Within one-shot HSE06 on r²SCAN+rVV10 orbitals and geometries, a free-standing (100) slab of polar orthorhombic (Pca21) HfO2 with 6 cation layers (polar axis c, with 3 H2O taken up on each face per 25 Å² cell) (remark: the same calculation in r2SCAN+rVV10 missed its lab check) is found to have a surface energy σ (mean of both faces, relative to the crystal and free H2O at 0 K) of -0.33 J/m^2 and an adsorption energy per H2O relative to the bare film (negative if favorable) of -0.976 eV.

a free-standing (011) film of 8 cation layers cut from monoclinic (P21/c) ZrO2 (bare) was studied in HSE06 on r²SCAN+rVV10 geometries (remark: not checked against measurements), where its surface energy σ (mean of both faces) equals 1.49 J/m^2, its energy with respect to the bulk monoclinic (P21/c) phase equals 439.8 meV per cation and its magnitude of the vacuum-level step across the film equals 0.00 eV.

Within HSE06 on r²SCAN+rVV10 geometries, a free-standing (010) slab of polar orthorhombic (Pca21) Hf0.5Zr0.5O2 with 6 cation layers (polar axis c, Hf and Zr in alternate planes, with 1 × (O added as a peroxide) on each face per 27 Å² cell) (remark: not checked against measurements) is found to have a surface energy σ (mean of both faces, relative to the crystal and free O2 at 0 K) of 1.97 J/m^2, an E_rel w.r.t. monoclinic P21/c bulk and O2(g) at 0 K of 611.8 meV per cation, a parent-crystal ΔE vs. bulk monoclinic (P21/c) of 66.5 meV per cation, a ΔE per O added as peroxide (from bare film + O2, ΔE < 0 favourable) of 0.240 eV, a magnitude of the vacuum-level step across the film of 0.11 eV and an ionization energy shift with respect to the bare film (referenced to the bulk band edge, average of both faces) of 0.01 eV.